According to HSE06 + SOC, conduction-band electrons in titanium tin oxide (Ti7Sn3O20) (Cmmm) has a thermoelectric power at 900 K and a carrier density of 1e+18 cm⁻³ of -672 μV K⁻¹, a thermoelectric power at 900 K and a carrier density of 1e+19 cm⁻³ of -474 μV K⁻¹, a thermoelectric power at 900 K and a carrier density of 1e+20 cm⁻³ of -280 μV K⁻¹ and a thermoelectric power at 900 K and a carrier density of 1e+21 cm⁻³ of -119 μV K⁻¹.